formula; case; theory; remark; log10 of the net rate per site in s⁻¹ at 150 °C, ignoring competing reactions; log10 of the net rate per site in s⁻¹ at 250 °C, ignoring competing reactions; log10 of the net rate per site in s⁻¹ at 350 °C, ignoring competing reactions
clean (100) surface of TiN; "reaction AlHMe2 → C2H6Al* + H* (by C-H scission, on the surface's metal atoms; AlHMe2 = hydridodimethylaluminium) at a full inhibitor layer of butanethiol (bound by BuSH → C4H9S* + ½ H2; 5.6 per nm²), A = 1.78 nm², P = 10 Pa"; transition-state theory on optB88-vdW//r2SCAN+rVV10; "not checked against measurements; an unconfirmed saddle; assumes that the H is carried off; its electronic state is in doubt; other bonds change too; the inhibitors move aside, over an unknown barrier; the reference layer relaxed to a lower form; with estimated vibrations"; -22.6; -18.8; -16.1
bare Cu(111); "reaction Co(CO)3(NO) → Co(CO)2(NO)* + CO* at a full inhibitor layer of butanethiol (bound by BuSH → C4H9S* + ½ H2; 6.1 per nm²), 1.48 nm² cell, gas at 10 Pa"; transition-state theory on r2SCAN+rVV10; "not checked against measurements; from a constrained structure, not a true saddle; the final products' energy is unknown; the inhibitors move aside, over an unknown barrier; with estimated vibrations"; -39.4; -31.9; -26.8
OH-terminated amorphous HfO2 (6.7 OH nm⁻²); "reaction [C4H9S]* + GaMe3 → Me* + [C4H9S]GaMe2 (GaMe3 = trimethylgallium) at a full inhibitor layer of butanethiol (bound by BuSH + OH* → C4H9S* + H2O; 3.3 per nm²), A = 1.19 nm², P = 10 Pa"; transition-state theory on ωB97M-V//r2SCAN+rVV10; "not checked against measurements; from a constrained structure, not a true saddle; one patch of a glass that a learned potential made; the products lie above the transition state; with estimated vibrations"; -4.7; -4.3; -4.0
SiOCH, modeled as methylated amorphous SiO2 with 2.8 Si-CH3 and 1.4 OH per nm²; "reaction O-H* + Si(NCO)4 → O-Si(NCO)3* + HNCO at a full inhibitor layer of (dimethylamino)trimethylsilane (bound by SiMe3(NMe2) + H* → SiC3H9* + C2H7N; 0.7 per nm²), A = 1.45 nm², P = 10 Pa"; transition-state theory on rev-vdW-DF2//r2SCAN+rVV10; "not checked against measurements; one patch of a glass that a learned potential made; the slab may have a lower form; with estimated vibrations"; -15.8; -13.3; -11.6
clean (110) facet of W; "reaction Hf(NMe2)4 → C8H23HfN4* + H* (by C-H scission; Hf(NMe2)4 = tetrakis(dimethylamido)hafnium) at a full inhibitor layer of octylphosphonic acid (bound by OctPO3H2 → PC8H18O3* + ½ H2; 5.4 per nm²), less one molecule per cell,, A = 1.48 nm², P = 10 Pa"; transition-state theory on r2SCAN+rVV10; "not checked against measurements; from a constrained structure, not a true saddle; the final products' energy is unknown; the inhibitors move aside, over an unknown barrier; the reference layer relaxed to a lower form; with estimated vibrations"; -75.4; -62.3; -53.4